| Compound | Symmetry | System | Method | Result | measured |
|---|---|---|---|---|---|
| chalcopyrite magnesium silicon arsenide | - | - | r2SCAN+rVV10 | mass density 3.62 g/cc; ΔE vs. competing phases -21 meV per atom; cohesive energy E_c 3.60 eV/atom | - |
| Cl4 Li2 Mg1 | Imma | - | r2SCAN+rVV10 | mass density 2.16 g/cc; ΔE vs. competing phases -1 meV per atom; cohesive energy E_c 3.64 eV/atom | - |
| cinnabar-type mercuric selenide | - | - | r2SCAN+rVV10 | mass density 8.89 g/cc; ΔE vs. competing phases -157 meV per atom; cohesive energy E_c 1.98 eV/atom | HgSe (F-43m): cohesive energy = 344 kJ/mol (heats of formation); HgSe (sphalerite, F-43m): density = 8.239 g/cm³ (298 K, X-ray density) |
| Li7W5O16 | Cm | - | r²SCAN | mass density 7.16 g/cc; ΔE vs. competing phases 65 meV per atom; cohesive energy E_c 5.72 eV/atom; DOS(E_F) 0.02 per eV per atom | - |
| zirconium nickel tin | P6₃mc | - | r²SCAN | mass density 8.05 g/cc; ΔE vs. competing phases 111 meV per atom; cohesive energy E_c 5.18 eV/atom; DOS(E_F) 0.17 per eV per atom | ZrNiSn (MgAgAs type, F-43m): density = 7.81 g/cm³ (X-ray density, X-ray powder diffraction) |
| terbium monobromide | R3̄m | spin-restricted | r2SCAN+D4 | mass density 6.38 g/cc; DOS(E_F) 1.652 per eV per atom | - |
| Hf1 Pt1 Si1 | Pnma | - | r²SCAN | mass density 13.90 g/cc; ΔE vs. competing phases -97 meV per atom; cohesive energy E_c 6.73 eV/atom; DOS(E_F) 0.07 per eV per atom | - |
| fluorite-type PtGa2 | Fm-3m | - | r²SCAN | mass density 10.63 g/cc; ΔE vs. competing phases -44 meV per atom; cohesive energy E_c 4.42 eV/atom; DOS(E_F) 0.36 per eV per atom | - |
| As1 F32 Ge7 | I4̄3m | - | optB86b-vdW | mass density 3.06 g/cc | - |
| beta-V2N | P-31m | - | GGA-PBEsol | mass density 6.31 g/cc; ΔE vs. competing phases -120 meV per atom; DOS(E_F) 0.53 per eV per atom | density = 5.99 g/cm³ (specific gravity) |
| LiVN2 | Pna21 | - | r²SCAN | mass density 3.19 g/cc; ΔE vs. competing phases -1 meV per atom; cohesive energy E_c 4.97 eV/atom | - |
| Co1 V2 | P4₂/mnm | - | r²SCAN | mass density 7.38 g/cc; ΔE vs. competing phases 27 meV per atom; cohesive energy E_c 4.82 eV/atom; DOS(E_F) 0.95 per eV per atom | - |
| Ga8 Rh4 Zr3 | Fm3̄m | - | r²SCAN | mass density 8.68 g/cc; ΔE vs. competing phases 39 meV per atom; cohesive energy E_c 4.83 eV/atom; DOS(E_F) 0.30 per eV per atom | - |
| Cu1 N4 Ti6 | R3̄m | - | r²SCAN | mass density 5.41 g/cc; ΔE vs. competing phases 109 meV per atom; cohesive energy E_c 6.07 eV/atom; DOS(E_F) 0.62 per eV per atom | - |
| Cu1 F6 Ge1 | I4/mmm | - | r²SCAN | mass density 3.76 g/cc; ΔE vs. competing phases 36 meV per atom; cohesive energy E_c 3.94 eV/atom | - |
| Ru1 V2 | I4/mmm | - | r²SCAN | mass density 8.52 g/cc; ΔE vs. competing phases -10 meV per atom; cohesive energy E_c 5.59 eV/atom; DOS(E_F) 0.67 per eV per atom | - |
| Ba1 O8 P2 Ti1 | C2/m | - | r²SCAN | mass density 3.74 g/cc; ΔE vs. competing phases -33 meV per atom; cohesive energy E_c 5.97 eV/atom | - |
| Ho10 Sb1 Te11 | P1̄ | spin-restricted | r2SCAN+rVV10 | mass density 7.88 g/cc; DOS(E_F) 0.332 per eV per atom | - |
| Pt2 Se3 | R3̄m | - | vdW-DF-cx | mass density 10.58 g/cc; ΔE vs. competing phases 6 meV per atom; DOS(E_F) 0.29 per eV per atom | - |
| realgar (As4S4) | P21/c | - | r2SCAN+rVV10 | mass density 3.55 g/cc; ΔE vs. competing phases 24 meV per atom; cohesive energy E_c 3.21 eV/atom | density = 3.59 g/cm³ (realgar, 298 K, X-ray cell volume) |
| I4 Na1 Sb1 | C2/m | - | r2SCAN+rVV10 | mass density 4.67 g/cc; ΔE vs. competing phases 24 meV per atom; cohesive energy E_c 2.33 eV/atom | - |
| Ag1 Al1 Sc2 | P4/mmm | - | r²SCAN | mass density 4.73 g/cc; ΔE vs. competing phases 2 meV per atom; cohesive energy E_c 4.00 eV/atom; DOS(E_F) 0.57 per eV per atom | - |
| As3 Pd5 Sr2 | Ibam | - | r²SCAN | mass density 7.74 g/cc; ΔE vs. competing phases 50 meV per atom; cohesive energy E_c 4.05 eV/atom; DOS(E_F) 0.58 per eV per atom | - |
| Mg6 Sr1 Zn3 | P2₁/m | - | r2SCAN+rVV10 | mass density 3.24 g/cc; ΔE vs. competing phases 30 meV per atom; cohesive energy E_c 1.88 eV/atom; DOS(E_F) 0.38 per eV per atom | - |